rhombohedral Mg₂Be₁₇ (11-20) [R-3m] was studied in r2SCAN+rVV10, where its surface energy γ equals 1.86 J/m².

Within HSE, orthorhombic Sr₃Zr₂O₇ [Ccce] is found to have a theoretical smallest valence-to-conduction band separation at the same k-point of 5.50 eV.

Within r2SCAN+U+rVV10, Li4Mo3O8 [C2] is found to have a maximum on-site magnetic moment of 1.04 μB and a net magnetization of 0.00 T.

BaAl2Sb2O7 [R32] was studied in derived from HSE06, and from the study of self-trapping (r2SCAN+rVV10, with the carrier's self-interaction removed), with any spin-orbit correction, where its theoretical conduction band minimum relative to the small hole polaron level, with any spin-orbit correction to Eg equals 2.32 eV.

Within r²SCAN, orthorhombic Bi₃₁CrO₃₂Se₁₆ (112) [Cmm2] is found to have a surface energy γ of 0.47 J/m².

Within r²SCAN, orthorhombic Ti₂Ta₃B₆ [Cmmm] is found to have a mean atomic volume of 10.3 Å3/atom.

pavonite (AgBi₃S₅) was studied in HSE, where its magnetic moment equals 0.00 μ_B/atom.

Within r²SCAN, rhombohedral KInO₂ [R-3m] is found to have a density of 5.33 g cm⁻³, an E_hull (compound itself excluded from the hull) of -117 meV/atom and a cohesive energy of 4.05 eV/atom.

rhombohedral Zn₃Cr₃O₈ (01-15) [R-3m] was studied in r2SCAN+rVV10, where its surface energy γ equals 1.59 J/m².

Within r2SCAN+rVV10, against HSE06's band edges, an interstitial silver atom (Agᵢ) in monoclinic Cs₂In₂Sb₃ [P2₁/c] is found to have a donor level below the CBM of 0.49 eV, an acceptor ionization energy ΔEA from the valence band edge of 0.98 eV and a depth of the deepest CTL from the closest band edge of 0.49 eV.

Within r²SCAN, Ti3NbGe2C2 [P3m1] is found to have a magnetic moment of 0.00 μ_B/atom.

Within r2SCAN+rVV10, orthorhombic SrAl₂Te₂Se₂ [Cccm] is found to have a formation energy of -1.21 eV/atom.

YSc2Si4 [Immm] was studied in r²SCAN, where its formation energy equals -0.77 eV/atom.

Ni2In-type MnNiGa was studied in r²SCAN, where its formation energy equals -0.36 eV/atom.

orthorhombic NbSe₂ (niobium diselenide) [Pmmn] was studied in r2SCAN+rVV10, where its density equals 6.28 g cm⁻³, its E_hull (compound itself excluded from the hull) equals 17 meV/atom, its cohesive energy equals 5.05 eV/atom and its Fermi-level density of states equals 0.33 per eV per atom. In the lab, NbSe2 (P63/mmc) shows a density of 6.28 g/cm³.

Within r²SCAN, monoclinic Tl₂ZrTe₃ (10-1) [P2₁/m] is found to have a surface energy γ of 0.14 J/m².

monoclinic InIBr [C2] was studied in an optimally tuned hybrid (PBE-based), where its tuned short-range Fock exchange fraction α equals 42.7 % and its spread Ω of the Wannier function used in the optimal tuning equals 2.22 Å².

Within HSE, orthorhombic Zn₃WN₄ [Pmm2] is found to have a formation energy of -0.12 eV/atom.

Within r²SCAN, triclinic Y₁₆InRu₁₅O₄₈ [P-1] is found to have a density of 6.88 g cm⁻³, an E_hull (compound itself excluded from the hull) of 82 meV/atom and a cohesive energy of 6.19 eV/atom.

Within GGA-PBEsol, cubic Ti₄As₃ (110) [I-43d] is found to have a surface energy γ of 1.72 J/m².

Within G0W0 from r2SCAN, monoclinic BiO₂ (bismuth dioxide) [C2/c] is found to have a quasi-particle gap from single-shot GW of 2.51 eV. Experiment gives it an optical gap of 2.0 eV (monoclinic, powder, UV-Vis diffuse reflectance).

HfTiO4 [P21212] was studied in HSE, where its electronic part of the relative permittivity (εel) equals 5.00, its lowest zone-center optical phonon frequency equals 89 cm^-1 and its highest Γ-point phonon frequency including LO–TO splitting equals 812 cm^-1.

Interstitial H in Mg2ZnP2 [P3m1] was studied in r2SCAN, against HSE06's band edges, where its donor level below the CBM equals 0.50 eV, its depth of the deepest CTL from the closest band edge equals 0.50 eV, its acceptor ionization energy ΔEA from the valence band edge equals 1.15 eV and its ΔE_form(H_i, q = +1) at the VBM equals 0.66 eV.

Within GGA-PBEsol, monoclinic La₂Be₂O₅ (lanthanum beryllate) [C2/c] is found to have a formation energy of -3.16 eV/atom.